Crystal & Space group & Method & Electronic band gap used (HSE06 hybrid functional, spin-orbit effects included) [eV] \\
\hline
ordered InAs$_{0.25}$P$_{0.75}$ & #38 & r2SCAN's bands fitted to HSE06's (with spin-orbit coupling) & 0.99 \\
Ca2AsI & R-3m & r2SCAN's bands fitted to HSE06's (with spin-orbit coupling) & 2.15 \\
Zn$_2$Si$_2$AsP$_3$ & #5 & r2SCAN's bands fitted to HSE06's (with spin-orbit coupling) & 1.87 \\
Sr$_2$ZnGe$_2$O$_7$ melilite & - & r2SCAN's bands fitted to HSE06's (with spin-orbit coupling) & 5.04 \\